DFT results

[r2SCAN on HSE06 geometries] tetragonal rutile SnO2, Ca replacing Sn (CaSn), charge 0, spin 1, about C2v symmetry, nucleus: Sn with 6 O at 2.06 to 2.07 Å, 3.63 Å from the atom with the most spin, mean of 2 alike (remark: the isotropic part lacks core polarization): isotropic ¹¹⁹Sn hyperfine coupling a = 11.0 MHz, axial ¹¹⁹Sn hyperfine coupling b (A∥ = a + 2b) = -0.23 MHz